Computed values

We ran r2SCAN on double perovskite Ba2CaO6Te and found that its magnetic moment per atom is 0.00 μB/atom.
When Cs5P3Si in No. 62 is calculated with r2SCAN+rVV10, the formation energy is -0.58 eV atom⁻¹.